HSE06 at r2SCAN's lattice predicts that Si on Hf's site next to a vacancy of Hf in monoclinic HfO2 (P21/c) (charge -4, C1 symmetry, local vibrational mode: the 3rd highest of 3, mainly a stretch of O-Si) (remark: its lab check passed, but had no case like this; may lie within the host's longitudinal optical band) has a harmonic frequency of 871 1/cm. DFT (PBEsol) predicts that the band of the Si-H stretch of SiH bonded to C and two Si (one mode per cell) at the reacting site after the step Si2H6(g) → Si2H5* + H* (at the two atoms of one dimer (bare Si and bare C)) on (2×1) reconstruction of clean Si(001) (2.4 nm² supercell) (remark: the product may have lower forms) has a harmonic vibrational frequency of 2076 1/cm. rev-vdW-DF2 gives the band of the bend of OH bonded to Si (mixed with the motion of the slab's own bonds; Si-O stretch of OH bonded to Si; the higher in wavenumber of 2 such; 3 modes per cell) at the reacting site before the step O-H* + Mo(NtBu)2(NMe2)2 → O-Mo(NtBu)2(NMe2)* + HNMe2 on α-cristobalite SiO2(101) surface with 4.9 single silanol groups per nm² (1.6 nm² supercell) (remark: such values missed their lab check in r2SCAN+rVV10) an intensity-weighted band center in the harmonic approximation of 969 1/cm. rev-vdW-DF2 predicts that the band of the rock of NH2 bonded to Si (one mode per cell) at the reacting site before the step N-H* + SiH3(NiPr2) → N-SiH3* + HNiPr2 on β-Si3N4(0001) (NH2: 6.0 nm⁻², NH: 6.0 nm⁻²) (1.5 nm² supercell) (remark: such values missed their lab check in r2SCAN+rVV10; less sure, as it couples to atoms that were held) has a harmonic vibrational frequency of 841 1/cm. DFT (PBEsol) gives the band of the antisymmetric Hf-Cl stretch of Cl bonded to Hf (mixed with the skeletal bend at In bonded to six O; the higher in wavenumber of 2 such; one mode per cell) at the reacting site after the step O-H* + HfCl4 → O-HfCl3* + HCl on hydroxylated (111) surface of bixbyite In2O3 with a bridging OH density of 3.4 nm⁻² (1.8 nm² supercell) (remark: such values missed their lab check in r2SCAN+rVV10; the product may have lower forms; less sure, as it couples to atoms that were held) a harmonic vibrational frequency of 372 1/cm. r2SCAN+rVV10 predicts that the band of the skeletal bend at Al bonded to six O (mixed with the Hf-O stretch of O bonded to three Al and Hf; antisymmetric Al-O stretch of O bonded to three Al and Hf; one mode per cell) at the reacting site after the step HfCl4 → HfCl3* + Cl* on clean α-Al2O3(0001) surface (1.4 nm² supercell) (remark: such values missed their lab check in r2SCAN+rVV10; the product may have lower forms) has a harmonic vibrational frequency of 760 1/cm. r2SCAN+rVV10 gives a gain peak (mostly the As-H stretch of AsH bonded to three Al) in the infrared difference spectrum (after less before, reacting groups only, field normal to the surface, 20 cm-1 line width) of the step AsH2C(CH3)3(g) → AsHC(CH3)3* + H* (at two bonded surface atoms (bare Al and bare As)) on clean AlAs(110) (1.4 nm² supercell) (remark: the product may have lower forms) a harmonic vibrational frequency of 2185 1/cm.